Formula; Symmetry; Functional; Remark; Energy of mixing from Ca3GeO and Sr3GeO in the Pm-3m structure [meV/atom]
CaGe2O2Sr5; I4/mmm, #139; r2SCAN+rVV10; doubtful: the cell and its end members may not have kept one structure; 11.86